{"compound": "AlH3(N(CH3)3) adsorbed on Al-terminated Al3Ti(110) precovered with 15.0 F per nm²", "system": "1.4 nm² cell", "method": "rev-vdW-DF2", "remark": "the surface itself rearranges; the layer rearranges into a lower form than its reference; an adsorbed state may be short-lived; it may split as it lands; may include a further rebuilding of the surface", "shortest bond from adsorbate H to surface Al [Å]": 1.70, "Al-N bond length within the adsorbate [Å]": 2.01, "C-N bond length within the adsorbate [Å]": 1.49, "longest Al-H bond length within the adsorbate [Å]": 1.69}